Computed values

Compound & System & Method & Remark & Segregation energy from a substitutional site in bulk Cu (negative if bound) (most stable site) [eV] \\
\hline
Au solute atom at the [001] symmetric tilt Σ5 (310) grain boundary in face-centred cubic Cu & one solute atom per 0.81 nm² & DFT (r2SCAN) & this method missed its lab check & -0.68 \\